PET-OMat-S+D3(BJ) (machine-learned potential) gives the (010) surface of Cd5HgSe3Te3 (space group Cm) (6.7 Å film) a surface energy per unit area of 0.40 J m⁻². PET-OMat-S (machine-learned potential) gives InGa2Al2Sb5 (space group Cm) a formation energy from the elements of -0.13 eV per atom. LDA predicts that MoSeTe (space group P6₃mc, hexagonal) has an elastic constant C13 of 15.10 GPa, an elastic constant C33 of 58.30 GPa, an elastic constant C44 of 24.57 GPa and a VRH Poisson's ratio of 0.193. PBEsol gives a neutral gallium vacancy in GaReBe₄ (space group F4̄3m, cubic) (24-atom simulation cell) a mean density of states in a window of roughly ±0.4 eV centred on E_F of 0.402 states/eV per atom.